Formula; Space group; System; Method; Remark; Result
Hf2ZrTiO8; Pmm2, orthorhombic; +2% biaxial strain in the (001) plane, other dimensions held; DFT (PBE); -; "avg. NN distance rNN 1.968 Å; shortest Zr–neighbor distance in the first coordination shell 1.990 Å; largest Zr–ligand distance in the first coordination shell 2.124 Å"
Li5Cl4Br; Immm; +2.4% biaxial strain in the (010) plane, other dimensions held; DFT (PBEsol); -; "avg. NN distance rNN 2.564 Å; shortest Br–neighbor distance in the first coordination shell 2.572 Å; largest Br–ligand distance in the first coordination shell 2.731 Å"
Ge3Si; R3m; +2.4% shear strain between [0001] and [11-20]; DFT (PBEsol); -; "avg. NN distance rNN 2.416 Å; shortest Ge–neighbor distance in the first coordination shell 2.405 Å; largest Ge–ligand distance in the first coordination shell 2.463 Å"
YbTiWO6; P4mm; -; DFT (PBEsol); doubtful; avg. NN distance rNN 1.941 Å
HfZr3O8; P-4m2, tetragonal; +1.8% shear strain between [110] and [001]; DFT (PBEsol); -; "avg. NN distance rNN 2.070 Å; shortest Hf–neighbor distance in the first coordination shell 2.061 Å; largest Hf–ligand distance in the first coordination shell 2.068 Å"
WVS2Te2; P3m1, trigonal; +4.5% biaxial strain in the (0001) plane, other dimensions held; PBE+D3(BJ); -; "avg. NN distance rNN 2.526 Å; shortest V–neighbor distance in the first coordination shell 2.385 Å; largest V–ligand distance in the first coordination shell 2.385 Å"
GdLuO3; P3m1; on the lattice of GdScO3; DFT (PBEsol); -; "avg. NN distance rNN 2.209 Å; ⟨dNN⟩ (Lu site, 4-fold coordination) 2.127 Å"
ScTi2BiO6; R3, rhombohedral; on the lattice of ScAl2BiO6; DFT (PBEsol); -; "avg. NN distance rNN 1.965 Å; ⟨dNN⟩ (Ti site, 6-fold coordination) 1.952 Å"
Ga2S3; R-3c; on the lattice of In2S3; DFT (PBE); -; "avg. NN distance rNN 2.633 Å; ⟨dNN⟩ (Ga site, 6-fold coordination) 2.643 Å"
CeCuBi; F-43m, cubic; on the lattice of CePdBi; DFT (PBE); -; "avg. NN distance rNN 2.972 Å; ⟨dNN⟩ (Cu site, 8-fold coordination) 2.972 Å"
In3Al4P3As4; R3m, rhombohedral; +1.6% biaxial strain in the (0001) plane, other dimensions held; DFT (PBEsol); -; "avg. NN distance rNN 2.500 Å; shortest In–neighbor distance in the first coordination shell 2.546 Å; largest In–ligand distance in the first coordination shell 2.589 Å"
NiCuSe2S2; P2/m, monoclinic; +6.75% shear strain between [010] and [100]; DFT (PBEsol); -; "avg. NN distance rNN 2.277 Å; shortest Se–neighbor distance in the first coordination shell 2.365 Å; largest Se–ligand distance in the first coordination shell 2.436 Å"